1. Ba7Hf4O13(O2)2 (space group P21/c): r2SCAN+rVV10 net magnetization 0.00 μ_B/atom
2. KSc12Mg12B42 (space group No. 191): r2SCAN+rVV10 elongation of the equilibrium crystal shape 1, flatness of the equilibrium crystal habit 6.5, percentage area of the main crystallographic form in the equilibrium habit 78 %, mean specific surface energy of the Wulff polyhedron 0.78 J/m2, formation energy of a 5 nm nanoparticle -0.415 eV/atom, Wulff crystal sphericity 0.55
3. Y2HfS5 (space group No. 12), neutral Hf vacancy defect: r2SCAN change in net magnetic moment per vacancy 0.00 μ_B
4. Cs6PdI4(11-20) slab (space group No. 167): r2SCAN+rVV10 VBM depth below vacuum 2.59 eV